{"formula": "am-InGaZnO4", "case": "Ga atom (with a share of the trapped electrons; neighbours O at 1.86, 1.88 and 1.97 Å; nearest metal Zn at 2.32 Å; 2.62 Å from the defect) at an O vacancy holding one H (charge -1; as H on metal; the missing O was bonded to 1 Ga and 2 Zn; nearest metals Zn at 1.9 Å, Ga at 2.0 Å, Zn at 2.1 Å, Ga at 2.6 Å and Zn at 2.9 Å)", "xc": "r2SCAN", "remark": "such values missed their lab check; a learned potential made the glass; metals trap two of the electrons, and in HSE06 such forms are almost never as stable as charge +1; includes a lasting rearrangement of the glass", "C_Q (e²qQ/h) of ⁷¹Ga [MHz]": -24.9, "η (EFG)": 0.86}
{"formula": "F-43m 3C-SiC with N impurities filling 3.7% of the Si sites (N_N = 1.8×10²¹ cm⁻³)", "case": "ordered doping, neutral 3m-symmetry centers, lattice parameters constrained to those of the undoped r2SCAN crystal", "xc": "r2SCAN", "remark": "not checked against measurements", "mean nearest-neighbour distance of nitrogen [angstrom]": 1.813, "smallest first-neighbour distance around nitrogen [angstrom]": 1.613, "maximum nearest-neighbor (NN) distance d_max of N [angstrom]": 2.413, "displacement of the N atom from its ideal lattice site [angstrom]": 0.31, "total magnetization per dopant atom [μB]": 1, "average nearest-neighbor distance of the replaced atom in the undoped crystal [angstrom]": 1.887}
{"formula": "W(110) (clean surface)", "case": "reaction [C4H10N]* + MoCl5 → Cl* + [C4H10N]MoCl4* at a full inhibitor layer of butylamine (bound by BuNH2 → C4H10N* + ½ H2; 6.1 per nm²), less one molecule per cell,, 10 Pa gas pressure, 1.48 nm² cell", "xc": "transition-state theory on r²SCAN+rVV10", "remark": "not checked against measurements; from a constrained structure, not a true saddle; the adsorbed precursor is ionized, so this holds only at about one per cell; the rate leaves out the wait in a deeper state, so may be far too fast; the top may be a constrained point on the way into the layer; with estimated vibrations", "Arrhenius E_a of the reaction from the adsorbed state at 400 °C [eV]": 0.70, "log10(ν / s⁻¹) of the reaction out of the adsorbed state at 400 °C": 12.2, "log10 of the surface reaction rate constant relative to the adsorbed state, k in s⁻¹, T = 400 °C": 6.9}
{"formula": "alpha-Al2O3", "case": "oxygen-site carbon, defect charge -1, spin moment 1 μ_B, n_def = 1×10²⁰ cm⁻³, scattering by free carriers excluded, direction-averaged", "xc": "PBEsol (partly with r²SCAN force constants) + T-matrix and Boltzmann transport", "remark": "the same calculation in r2SCAN missed its lab check on dopants that give free carriers; the defect's scattering is probably a little low; leaves out scattering by the defect's spin or reorientation", "κ_lat at 300 K with boundary scattering (L = 20 nm) [W m⁻¹ K⁻¹]": 11.8, "κ_lat at 300 K with boundary scattering (L = 100 nm) [W m⁻¹ K⁻¹]": 19.6, "κ_lat at 300 K with boundary scattering (L = 1000 nm) [W m⁻¹ K⁻¹]": 28.9}
{"formula": "the gas-phase dissociation TiEtCl2⁻ (rearranged) → TiCl2 + C2H5⁻", "xc": "ωB97M-V//ωB97X-D3(BJ)", "remark": "not checked against measurements", "energy change on dissociation at 0 K [eV]": 4.07}
{"formula": "gaseous GaBr3(NHMe2)⁻", "case": "doublet, anion of: tribromo(dimethylamine)gallium", "xc": "ωB97X-D3(BJ)", "highest Br Hirshfeld spin population": 0.18, "Hirshfeld spin population on the dimethylamine ligand": 0.02}
{"formula": "β-Si3N4", "sg": "P63/m", "case": "silicon-site phosphorus adjacent to nitrogen-site carbon, charge state -1, total spin 1/2, N site with CN = 3 (avg. N–Si 1.74 Å), point group ≈ Cs", "xc": "DD-PBE0 on HSE06 geometries", "remark": "this charge is never the stable one", "sum of C atomic spin populations [electrons]": 0.02, "sum of N atomic spin populations [electrons]": 0.42, "sum of P atomic spin populations [electrons]": 0.40, "sum of Si atomic spin populations [electrons]": 0.16}
{"formula": "Ru adatom on Ru/Si-terminated Pnma Ru2Si(100)", "case": "without reconstruction, thermodynamically most stable termination", "xc": "PBEsol", "remark": "the same calculation in r2SCAN missed its lab check on pure metals' adatoms; this ideal face wouldn't be stable in equilibrium", "migration barrier parallel to [010] [eV]": 1.60, "effective diffusion barrier along [010], formation energy plus migration barrier, stoichiometric crystal at 300 °C [eV]": 2.22, "migration energy barrier transverse to [010] [eV]": 1.86, "sum of formation and migration energies for diffusion across [010], stoichiometric composition at 300 °C [eV]": 2.47}
{"formula": "gaseous BeI2", "case": "name: beryllium diiodide", "xc": "ωB97M-V without VV10//ωB97X-D3(BJ)", "remark": "not checked against measurements", "mean static electronic polarizability ⟨α⟩ [Å^3]": 12.6}
{"formula": "Cu", "sg": "Fm-3m", "case": "pair of substitutional fluorine (replacing copper) and interstitial oxygen atoms, 108-site supercell, pair separation 2.73 Å, 2 common host neighbors, O coordinated by 6 Cu", "xc": "r2SCAN", "nearest O–Cu separation [angstrom]": 1.93}
{"formula": "face-centered cubic Rh(111) coated with a thin melt-quenched Al2O3 film", "case": "50×10¹⁸ atoms/m² layer, arithmetic mean of 2 samples, lateral supercell area 100 Å²", "xc": "r2SCAN", "remark": "not checked against measurements; a learned potential made the layer", "share of surface-reflected electrons that conserve k∥": 0.40, "share of reflected electrons that change band": 0.50}
{"formula": "otherwise clean Si(001)-2×1", "case": "reaction BH2* → BH* + H* (decomposition of an adsorbed fragment; the group's H moves to a surface Si atom that is three or more bonds from its site, and its B atom bonds to a surface Si atom that is two bonds from its site) at neighbouring atoms of two dimers in one row (Si-BH2 and Si-H), 2.36 nm² cell", "xc": "r²SCAN+rVV10", "remark": "a state with two lone dangling bonds may have a lower, spin-polarized form; the reference surface isn't in its lowest form; the surface rearranged as it relaxed", "r(H-Si), bond formed, in the product geometry [angstrom]": 1.49, "r(B-Si), bond formed, in the product geometry [angstrom]": 2.00}
{"formula": "two-step thermal ALD recipe for Ru on Ru(0001) (Ru(CH3)Cp(CO)2 → H2O)", "case": "doses: 10 Pa for 2 s then 100 Pa for 10 s, with 5 s purges", "xc": "a mean-field microkinetic model on rev-vdW-DF2 (worse than guessing on published processes)", "remark": "this model missed its lab check; the model has no sink for the precursor's carbon, so any that stays limits growth; no growth of Ru, with solid C favoured; that may be false, as this functional puts deposition too far uphill", "net per-cycle Ru growth at 100 °C [atoms/nm²]": 0.00, "net per-cycle Ru growth at 200 °C [atoms/nm²]": 0.00, "net per-cycle Ru growth at 300 °C [atoms/nm²]": 0.00}
{"formula": "hydrogen interstitial (H_i) in amorphous In-Zn oxide with In:Zn = 1:5", "case": "Fermi level at the conduction band edge, relative to ½H2", "xc": "HISS", "remark": "a learned potential made the glass; not checked against measurements; some of its traps are shallow in r2SCAN, and may ionise in a larger cell", "formation energy spread (1σ) over sites at charge -1 [eV]": 0.40}
{"formula": "polar Pca2₁ phase of Hf0.5Zr0.5O2 with 3.12 cat.% Mg and compensating vacancies on 1.56% of O sites", "case": "(111) growth plane, +2% biaxial strain, disorder represented by a single quasi-random Zr16Hf15MgO63 supercell", "xc": "r²SCAN+rVV10", "effective coordination number (ECN) of O": 3.4, "average bond length of O [angstrom]": 2.144}
{"formula": "β-Ga2O3 (space group C2/m) doped with 3.2×10²¹ cm⁻³ Sc (8.33% substitution on the Ga sublattice)", "case": "ordered array of neutral impurities, 6 nearest-neighbor O, pure host's r2SCAN lattice, spin-orbit coupling neglected", "xc": "TASK on r²SCAN geometries", "remark": "the same calculation in HSE06 missed its lab check", "calculated energy gap change due to doping, between the band edges of host character [eV]": 0.321}